Calculated properties

| Formula | Case | Theory | Remark | Result |
|---|---|---|---|---|
| iridium(111) carrying a quarter monolayer of oxygen in fcc hollows, (2×2) | band of the antisymmetric C-H stretch of CH3 bonded to Pt (6 modes per cell) at the reacting site after the step Pt(MeCp)Me3 → C9H15Pt* + H* (Pt(MeCp)Me3 dissociates at a C-H bond of the ring's methyl), supercell cross-section 1.0 nm² | r2SCAN+rVV10 | such values missed their lab check in r2SCAN+rVV10; the product may have lower forms | intensity-weighted ⟨ν̃_harm⟩ 3112 cm-1; anharmonic wavenumber estimated from a Morse potential 2982 cm-1; ω_harm (D in place of H) 2307 cm-1 |
| w-Al₀.₆₇Sc₀.₃₃N(0001) capacitor (W(110) electrodes, shorted, V = 0) | 8 cation planes thick, ordered alloy with zigzag chains of the rarer cation, bcc W strained to fit the film, abrupt single-domain model, with 1 N added for each outermost cation at its top interface | LDA on r2SCAN+rVV10 geometries | not checked against measurements; an electrode reconstructed; such voltages were far off in lab checks, mostly with the wrong sign | built-in bias from the top-minus-bottom electron barrier difference at zero electric displacement 0.91 V |
| Ni | molybdenum–vacancy pair moving on the nickel sublattice, path: the lowest for long-range travel | GGA-PBEsol | a rival form or path lies close; the same calculation in RPBE missed its lab check | lowest principal value of the migration dipole tensor, P_saddle − ⟨P_ground⟩ with the ground state averaged over its orientations (positive when it dilates the lattice) -5.8 eV; ΔP2 (ΔP1 ≤ ΔP2 ≤ ΔP3), principal values of the saddle-point elastic dipole minus the orientation-averaged ground-state dipole, positive = expansive -0.6 eV; largest eigenvalue of ΔPij = Pij(saddle) − ⟨Pij(ground state)⟩ averaged over orientations (positive for lattice expansion) 5.2 eV |
| free-OH-terminated a-SiO₂, reconstructed, then dosed with HCl at 0.7 nm⁻² | recoil ejection of Cl from the surface, Cl atom 0.33 Å below the topmost atom, with 1 Cl-Si bond to the surface, 6.906 eV recoil along the outward surface normal, 1.45 nm² cell, 0 K, single trajectory | r2SCAN molecular dynamics | a learned potential made the glass | maximum restoring force on the Cl atom 2.97 eV/Å; upward displacement of the Cl atom at maximum force 1.01 Å; polar emission angle as the Cl comes clear of the surface 38 °; parallel kinetic energy E∥ of Cl on clearing the surface 0.43 eV; E_kin of the slab at the instant the ejected Cl clears the surface 0.39 eV; maximum displacement magnitude among slab atoms when the Cl recoil has just cleared the surface 0.46 Å |